Simulation summary

crystal & case & method & remark & XPS chemical shift ΔE$_{b}$ of the O 1s level relative to its mean in the defect-free film [eV] \\
\hline
amorphous InGaZnO4 of low density (5.53 g/cm³) & O atom (neighbours Ga at 1.87 Å (which has 4 O), Zn at 2.02 Å (4 O), Zn at 2.05 Å (4 O), Ga at 2.13 Å (4 O); 2.53 Å from the defect) at an O vacancy holding two H (charge 0; as two H on metals; the missing O was bonded to 2 In, 1 Ga and 1 Zn; nearest metals Ga at 1.7 Å, Zn at 2.1 Å, In at 2.5 Å, In at 2.8 Å and Ga at 2.9 Å) & LAK ΔSCF on r2SCAN geometries & not checked against measurements; a learned potential made the glass & 0.12 \\